Computed values

At the ωB97M-V/SMD//B3LYP-D4 with 12 explicit outer waters level, [TaF2(OH)4]- in aqueous media (octahedral, S = 0) shows a total intrinsic atomic orbital charge on the outer waters of -0.20 e.
According to ωB97M-V/SMD//B3LYP-D4 with 12 explicit outer waters, aqueous [Fe(C2HO4)(H2O)5]²⁺ (octahedral, sextet, ligand bound by 1 carboxyl O, protonated at carboxyl O; ligand, in any protonation state: oxalate) has a total intrinsic atomic orbital charge on the outer waters of 0.89 e.
At the ωB97M-V/SMD//B3LYP-D4 with 12 explicit outer waters level, [Ni(C2H3O3)(H2O)4]⁺ in aqueous solution (octahedral, triplet, ligand bound by 1 alcohol OH and 1 carboxyl O, protonated at coordinated alcohol O; ligand, in any protonation state: glycolate) shows a total intrinsic atomic orbital charge on the outer waters of 0.32 e.
According to ωB97M-V/SMD//B3LYP-D4 with 12 explicit outer waters, [Zn(C3H3O4)(H2O)5]⁺ in aqueous solution (octahedral, singlet, ligand bound by 1 carboxyl O, protonated at carboxyl O; ligand, in any protonation state: malonate) has a total intrinsic atomic orbital charge on the outer waters of 0.21 e.
At the ωB97M-V/SMD//B3LYP-D4 with 12 explicit outer waters level, [IrCl(H2O)5]³⁺ in aqueous solution (S = 1/2 state in an octahedral environment) shows a total intrinsic atomic orbital charge on the outer waters of 1.06 e.
At the ωB97M-V/SMD//B3LYP-D4 with 12 explicit outer waters level, the [In(NH3)3(OH)(H2O)2]2+ cation in aqueous media (octahedral, S = 0) shows a total intrinsic atomic orbital charge on the outer waters of 0.28 e.
According to ωB97M-V/SMD//B3LYP-D4 with 12 explicit outer waters, the [TiO(C3H4O4)(H2O)4]2+ cation in aqueous media (octahedral, singlet, ligand bound by 1 carboxyl O, protonated at carboxyl O ×2; ligand, in any protonation state: malonate) has a total intrinsic atomic orbital charge on the outer waters of 0.85 e.
At the ωB97M-V/SMD//B3LYP-D4 with 12 explicit outer waters level, [ZnCl(H2O)5]⁺ in aqueous solution (octahedral, S = 0) shows a total intrinsic atomic orbital charge on the outer waters of 0.30 e.
At the ωB97M-V/SMD//B3LYP-D4 with 12 explicit outer waters level, the [Ga(C4H5O6)(H2O)5]2+ cation in aqueous media (octahedral, singlet, ligand bound by 1 carboxyl O, protonated at alcohol O ×2 and carboxyl O; ligand, in any protonation state: L-tartrate) shows a total intrinsic atomic orbital charge on the outer waters of 0.82 e.
At the ωB97M-V/SMD//B3LYP-D4 with 12 explicit outer waters level, [WO2Cl(OH)2(H2O)]- in aqueous media (octahedral, S = 0) shows a total intrinsic atomic orbital charge on the outer waters of -0.09 e.
At the ωB97M-V/SMD//B3LYP-D4 with 12 explicit outer waters level, [LaF3(H2O)5]⁰(aq) (trigonal dodecahedral, S = 0) shows a total intrinsic atomic orbital charge on the outer waters of 0.00 e.
At the ωB97M-V/SMD//B3LYP-D4 with 12 explicit outer waters level, [AuCl(OH)]- in aqueous media (linear coordination, spin singlet) shows a total intrinsic atomic orbital charge on the outer waters of -0.23 e.
According to ωB97M-V/SMD//B3LYP-D4 with 12 explicit outer waters, [Pt(C2O4)(H2O)2]⁰(aq) (square planar, singlet, ligand bound by 2 carboxyl O; ligand, in any protonation state: oxalate) has a total intrinsic atomic orbital charge on the outer waters of 0.23 e.
According to ωB97M-V/SMD//B3LYP-D4 with 12 explicit outer waters, [Si(C6H5O)(OH)3]⁰(aq) (tetrahedral, singlet, ligand bound by 1 phenolic O; ligand, in any protonation state: phenolate) has a total intrinsic atomic orbital charge on the outer waters of 0.13 e.
According to ωB97M-V/SMD//B3LYP-D4 with 12 explicit outer waters, [Fe(NO3)(H2O)5]⁺ in aqueous solution (octahedral, quintet, ligand bound by 1 O; ligand, in any protonation state: nitrate) has a total intrinsic atomic orbital charge on the outer waters of 0.36 e.
According to ωB97M-V/SMD//B3LYP-D4 with 12 explicit outer waters, [Ni(NO3)(H2O)5]⁺ in aqueous solution (octahedral, triplet, ligand bound by 1 O; ligand, in any protonation state: nitrate) has a total intrinsic atomic orbital charge on the outer waters of 0.40 e.